Simulation summary

Zn₃TeN₄ [I-42m, No. 121]
functional: HSE
density: 6.255 g cm⁻³
average nearest-neighbor distance ⟨dNN⟩: 1.975 Å
unit cell dimension a: 4.662 Å
c lattice constant: 9.276 Å
⟨d⟩ from the Te site to its 4 NNs: 1.934 Å

RuPt₂Al₄ [R-3m, No. 166], +2% uniaxial strain along [0001]
functional: r²SCAN
strain averaged over the two transverse directions: -0.525 %

Hg₃Zn₃S₄Te₂ [Cm, No. 8]
functional: PET-OMat-S (machine-learned potential)
isotropic shear modulus μ (Hill approximation): 18.85 GPa
VRH Young's modulus: 50.04 GPa
highest Γ-point phonon frequency of the simulation cell: 284.3 cm-1
ν_VRH: 0.327
longitudinal acoustic velocity (polycrystalline average): 3.453 km/s
polycrystalline transverse sound velocity: 1.750 km/s

TaVGa [Imma], +1% biaxial strain in the (100) plane
functional: HSE
average volume per atom: 15 Å³ per atom

Sb3P [P-1]
functional: HSE06+D3(BJ)
calculated bandgap energy: 0.0 eV

MgHfAs₂ [R-3m, No. 166]
functional: BEEF-vdW
heat of formation: -0.7 eV/atom

ordered Ba₃In₀.₅Ga₀.₅O₅ [I-42m, No. 121], +3% biaxial strain in the (001) plane
functional: LDA
calculated bandgap energy: 0.0 eV

ZrNbGe₂O₈ [Immm, No. 71], at 5 GPa
functional: GGA-PBEsol
average volume per atom: 11 Å³ per atom

ZrGaGe₂ [I4/mmm, No. 139]
functional: HSE
average volume per atom: 18 Å³ per atom

ordered GeS₀.₅Te₁.₅ [Cm, No. 8]
functional: LDA
lowest zone-center optical phonon frequency (negative if imaginary): 50.44 cm-1

monocalcium aluminate [P2₁/m, No. 11], -0.8% biaxial strain in the (001) plane
functional: DSH
calculated bandgap energy: 8.8 eV

Ga₂Al₄P₃As₃ [P3m1, No. 156]
functional: PBEsol+D3(BJ)
calculated smallest direct gap: 1.233 eV

Ga₃AsSb₂ [P3m1, No. 156], at 4 GPa
functional: GAM
near-Fermi-level density of states (DOS, window half-width ≈ 0.2 eV): 0.031 states/eV per atom

Pb₆HfO₈ [Fm-3m, No. 225]
functional: r2SCAN+rVV10
average volume per atom: 18 Å³ per atom

CaRhP [I4₁md, No. 109]
functional: GGA-PBEsol
calculated bandgap energy: 0.0 eV

Ba₂LaNbO₆ [C2/m, No. 12]
functional: r2SCAN+D3(BJ)
remark: without LO-TO splitting
highest phonon wavenumber at q = 0 (without LO–TO splitting): 771 cm-1

trigonal yttrium oxysulphide
functional: r²SCAN
calculated bandgap energy: 3.4 eV
observed: band gap = 4.7 eV

AuSnSb [P3m1, No. 156], at 6 GPa
functional: GGA-PBEsol
lowest zone-center optical phonon frequency (negative if imaginary): 113.1 cm-1

PdNiAs [P-62m]
functional: r²SCAN
near-Fermi-level density of states (DOS, window half-width ≈ 0.2 eV): 0.612 states/eV per atom

LiCaTeI [R3m]
functional: mTASK
remark: doubtful
electron effective mass m*: 2.11 mₑ

AuCuSn [Imm2, No. 44]
functional: r²SCAN
near-Fermi-level density of states (DOS, window half-width ≈ 0.4 eV): 0.324 states/eV per atom
Drude ħω_p (rms average over x, y and z): 7.317 eV
ρ0λ averaged over transport directions: 10.48 10⁻¹⁶ Ω m²

Ta₂WVC₄ [Pmm2, No. 25]
functional: GGA-PBEsol
compression modulus: 325 GPa

cobalt digermanide [Pnnm, No. 58], on the lattice of IrGe2
functional: HSE
calculated bandgap energy: 0.0 eV
observed: unstrained CoGe2 (phase not stated): band gap = 0 eV (metallic, no gap)

pirquitasite (silver zinc tin sulfide) [I-4, No. 82]
functional: HISS
average volume per atom: 23 Å³ per atom

SrMgAg2In2 [P-3m1]
functional: optB86b-vdW
average volume per atom: 24 Å³ per atom

Ti₃PtZn₂ [P-3m1, No. 164]
functional: r²SCAN
out-of-plane (c-axis) ρλ product: 11.09 10⁻¹⁶ Ω m²

ordered Cd₀.₂Mg₀.₈O [I-4m2, No. 119], +2.25% shear strain between [001] and [100]
functional: r²SCAN
average nearest-neighbor distance ⟨dNN⟩: 1.996 Å
minimum first-shell distance around Mg: 1.969 Å
longest Mg bond length in the first coordination shell: 1.989 Å

PdCu₂ [P-3m1, No. 164]
functional: r²SCAN
lowest zone-center optical phonon frequency (negative if imaginary): 90.77 cm-1

In5P3As2 [R3m]
functional: GGA-PBEsol
remark: doubtful
c-axis lattice thermal conductivity at 300 K: 24.07 W/(m K)

ordered Hf₃Mo₀.₅W₀.₅Co₂ [I4/mmm, No. 139]
functional: r²SCAN
average volume per atom: 16 Å³ per atom

K₂HfCl₄Br₂ [I4/m, No. 87]
functional: PET-OMAD-S (machine-learned potential)
remark: without LO-TO splitting
highest phonon wavenumber at q = 0 (without LO–TO splitting): 307 cm-1

RuRh [P-6m2, No. 187]
functional: r²SCAN
average volume per atom: 14 Å³ per atom